Calculated properties

Formula & Space group & System & Theory & Remark & Result \\
\hline
H$_3$PO$_4$-mediated Si–N bond scission by water at the SiF$_2$-NH unit of the SiF$_2$NH(SiH$_2$NH) ring (silicon nitride cluster model, aqueous phase) & - & explicit solvation by 3 further H2O, 1 mol dm⁻³ etchant, by an associative mechanism & ωB97M-V/SMD//B3LYP-D4 & this method missed its lab check; the change with temperature is unreliable; another path, with a much lower barrier, may be taken instead; ωB97M-V's Si-N barriers are far below those from measured etch rates & ΔG‡ at 80 °C (maximum rise in G from the reactants or any prior minimum) 49.3 kJ/mol; log10 of the reaction rate per bond in 1/s from the Eyring equation at 80 °C with 1 M etchant 5.6; ΔG‡ at 160 °C (maximum rise in G from the reactants or any prior minimum) 68.0 kJ/mol; log10 of the reaction rate per bond in 1/s from the Eyring equation at 160 °C with 1 M etchant 4.8 \\
amorphous In-Zn oxide (In:Zn = 2:1) & - & O atom (bonded to 3 In and 1 Zn; 2.84 Å from the defect) at an O vacancy holding one H (charge +1; as H on metal; the missing O was bonded to 2 In and 1 Zn; nearest metals Zn at 1.8 Å, In at 2.1 Å, In at 2.6 Å, In at 3.7 Å and Zn at 3.8 Å) & HSE06 on r2SCAN geometries & such values missed their lab check; a learned potential made the glass; includes a lasting rearrangement of the glass & nuclear quadrupole coupling constant C_Q of ¹⁷O 1.96 MHz \\
a-La$_2$Si$_2$O$_7$ & - & reaction Si-O + HBr → Si-Br + H-O of one molecule with one Si-O bond, attack on Si bonded to 4 O, cleaving one 1.7 Å bond to O that bridges 2 Si at 140°, site chosen for low product energy & PBE0-D3(BJ) on r2SCAN+rVV10 geometries & a learned potential made the glass; the molecule splits at another bond first & calculated product-state energy gap of the cell at the Gamma point 6.87 eV \\
CHCC on Al-terminated ZrAl$_3$(110) with the ZrAl₃-type (D0₂₃) structure & - & - & r2SCAN+rVV10//rev-vdW-DF2 & the same calculation in rev-vdW-DF2 missed its lab check & formation energy relative to CH$_4$(g) and H$_2$(g) 4.75 eV \\
gas-phase formation of Sn(C$_2$H$_5$)$_3$(CH$_3$) and Zn(C$_2$H$_5$)(CH$_3$) from Sn(C$_2$H$_5$)$_2$(CH$_3$)$_2$ and Zn(C$_2$H$_5$)$_2$ via ligand exchange & - & - & PBE0-D3(BJ)//ωB97X-D3(BJ) & not checked against measurements & ΔH$_{rxn}$ at 298 K -8.3 kJ/mol \\
Si diffusion along the Σ3 (110) twist grain boundary in bcc W & - & - & GGA-PBEsol & the same calculation in r2SCAN missed its lab check & Si_W–V_W pair migration barrier along [1-12] 1.81 eV; Si_W–V_W pair migration barrier along [1-1-1] 1.81 eV \\
theta-Al2O3 & C2/m & N on O's site next to Si on Al's site, charge +1, spin 1/2, on the Al site with 4 O at a mean 1.77 Å and the O site with 3 Al at a mean 1.79 Å, about C1 symmetry, nucleus: Al with 3 O at 1.74 to 1.78 Å and 1 N at 1.86 Å, 1.86 Å from the atom with the most spin & r2SCAN on HSE06 geometries & - & ²⁷Al nuclear quadrupole coupling constant (NQCC) 6.65 MHz; net unpaired spin inside the atomic Voronoi polyhedron -0.001 electrons \\
interstitial H in amorphous In-Zn oxide (In:Zn = 1:2) & - & mean over samples, Fermi level at the conduction band minimum, against ½H2 & HSE06 (relaxed in HSE06) & a learned potential made the glass; the activation energy is too high, to judge by measurements & formation plus migration energy for long-range diffusion, from the lowest-energy site, charge state +1 0.00 eV \\
β-gallia & - & Sr$_{\mathrm{Ga}}$, +2 charge state, spin-3/2, at the Ga site with 6 O neighbors at an average distance of 2.00 Å, near-Cs symmetry & DD-PBE0 on HSE06 geometries & a lower, rearranged state exists; a state with opposed spins is lower; the ground state is unsure & total net spin on gallium atoms -0.05 electrons; total net spin on oxygen atoms 3.04 electrons; total net spin on strontium atoms 0.02 electrons \\
Al3Ir & P63/mmc & free-standing 1.35 nm diameter [2-1-10] nanowire, 40 atoms per repeat, as Al30Ir10, 300 K, current along the wire & PBEsol on rescaled r2SCAN geometries & not checked against measurements & ballistic electrical conductance for a chemical potential shift of -0.2 eV 9.19 G₀; ballistic electrical conductance for a chemical potential shift of -0.1 eV 9.08 G₀; ballistic electrical conductance for a chemical potential shift of +0.1 eV 7.22 G₀; ballistic electrical conductance for a chemical potential shift of +0.2 eV 8.13 G₀ \\
3C-carborundum & F-43m, No. 216 & Pt$_{\mathrm{Si}}$, 3C polytype, charge 0, spin 1, about Cs symmetry, nucleus: C with 4 Si at 1.88 to 1.89 Å, 4.78 Å from the atom with the most spin, mean of 4 alike & PBEsol on HSE06 geometries & the ground state is unsure & ¹³C isotropic hyperfine parameter a$_{iso}$ 11.0 MHz; anisotropic ¹³C HFC A$_{aniso}$ (A∥ = A$_{iso}$ + 2A_aniso) 1.41 MHz; net unpaired spin inside the atomic Voronoi polyhedron 0.028 electrons \\
β-Si$_3$N$_4$(10-10) with a mixed termination of 4.5 NH$_2$ nm⁻² and 4.5 NH nm⁻² & - & etch step (*N)2SiF2 + HF(g) → (*N)SiF3 + *NH (HF breaking the Si-N back bond; once the site has reacted with 1 HF), computational cell spanning 1.32 nm² in the surface plane & r2SCAN+rVV10 & - & calculated pre-reaction bandgap of the thin slab with surface states 4.10 eV; calculated thin-slab bandgap (transition state, surface states included) 4.18 eV; calculated energy gap E$_g$ of the thin slab with its surface states after reaction, before product desorption 4.06 eV \\